First-principles data

Formula; Symmetry; System; Functional; Calculated widest gap near the Fermi level [eV]; Calculated gap between filled and empty levels [eV]; expt.
CuInSe2; P-4m2; neutral O interstitial, 32-atom cell; B3LYP; 1.028; 1.028; undoped CuInSe2 (chalcopyrite, I-42d): band gap = 1.04 eV